Calculated properties

According to DFT-PBEsol, the (110) tetragonal AgCu9 surface in No. 123 (5.5 Å thin film) has a workfunction of 4.75 eV.
According to DFT (LDA), a neutral Hf_Mg center in cubic MgHfNi4 in No. 216 (cell size N_atoms = 24) has a density of states N(E) averaged over approximately E_F ± 0.4 eV of 0.757 states/eV per atom.
According to rMS-RPBEl, Cu substituting for Cr in HfWCr4 in F-43m (1 in 16) has a density of states N(E) averaged over approximately E_F ± 0.4 eV of 0.909 states/eV per atom.
At the BLYP level, K3Na3AsP2H3 in R3 shows a harmonic mean of the directional hole effective masses of 1.000 m0 and an E_mix (ref. KNaPH and KNaAsH, both P3m1) of 0.654 meV/atom.
According to DFT-r2SCAN, the (0001) rhombohedral Nb3W surface in No. 166 (3.7 Å thin film) has an average nearest-neighbor distance of 2.542 Å, a film thickness (nucleus to nucleus) of 2.399 Å and a minimum interatomic distance of 2.258 Å.
According to MACE-MPA-0 (machine-learned potential), Co6Cu2AgAl6 in Fmmm (remark: doubtful: it relaxed to a cell whose proportions differ from the given one's by over 8%) has a bulk modulus K of 151 GPa.
At the optB88-vdW level, rhombohedral Mo2GaC in No. 160 shows a density of states N(E) averaged over approximately E_F ± 0.4 eV of 0.554 states/eV per atom.
According to vdW-DF, the (110) tetragonal HfAuAg surface in No. 123 (7.5 Å thin film) has a workfunction of 4.08 eV.
According to DFT-r2SCAN, SbP5 in P21/m has a density of states N(E) averaged over approximately E_F ± 0.4 eV of 0.113 states/eV per atom.
At the DFT-r2SCAN level, the (100) tetragonal Ba2UCuO6 surface in No. 87 (8.5 Å thin film) shows an electron affinity (EA) of 4.00 eV.
According to r²SCAN+SOC, cubic Ca3GaO in No. 221 has a density of states N(E) averaged over approximately E_F ± 0.4 eV of 0.530 states/eV per atom.
At the DFT-r2SCAN level, the (100) orthorhombic Mg3Ir2Cu surface in No. 65 (8.6 Å thin film) shows a surface energy of 1.56 J/m2.
According to DFT (LDA), triclinic Ni3AuSn2Sb in No. 1 has a theoretical VBM–CBM gap of 0.00 eV.
At the DFT-HSE06 level, the (010) monoclinic NaLiZnSe2 surface in No. 12 (6.1 Å thin film) shows an average nearest-neighbor distance of 2.470 Å, a film thickness (nucleus to nucleus) of 4.385 Å and a minimum interatomic distance of 2.376 Å.
According to SevenNet-0 (machine-learned potential), Hf2TiCrN4 in I-4m2 has a G_Hill of 101.4 GPa, a Hill-averaged Young's modulus of 271.9 GPa, an elastic stiffness constant C11 of 482.9 GPa, an elastic stiffness constant C12 of 192.9 GPa, an elastic stiffness constant C13 of 163.3 GPa and an elastic stiffness constant C33 of 542.8 GPa.
At the r²SCAN+rVV10 level, a 2D slab of monoclinic W2SeTe3 in No. 10 (1-layer) (remark: doubtful) shows an electron affinity (EA) of 3.83 eV.